Computed values

When LaThOF5 (P-6m2) (element: F, temperature: 800, vacancies: 0) is calculated with PET-MAD, by classical dynamics (remark: an upper limit), the log10 of F's tracer diffusion coefficient (or its upper limit) at 800 K in the perfect crystal, in dynamics under a universal potential is -8.35 cm²/s and the log10 of F's ionic conductivity (or its upper limit) at 800 K in the perfect crystal, in dynamics under a universal potential is -3.32 S/cm.